compound; case; method; remark; 0/-1 CTL relative to the In₀.₅Ga₀.₅As VBM [eV]
regular As-As bond with 2 added F atoms near the Al₂O₃/As-terminated In₀.₅Ga₀.₅As(001) interface; in the In₀.₅Ga₀.₅As layer, 1.2 Å from its lower arsenic-terminated (001) boundary with Al₂O₃ (interface 2); r2SCAN; "one site in one model; one charge is only metastable; the passivant doesn't stay bonded at the defect; includes a wider rearrangement of the stack; the same calculation in HSE06 missed its lab check"; -0.21